Within vdW-DF3-opt1, a (110) film of Sc2PdCu2 (ca. 12 Å thick, in the ordered crystal's own setting, outermost Cu sites occupied by Au) is found to have a density of states within about 0.2 eV of the Fermi level of 0.600 states/eV per atom.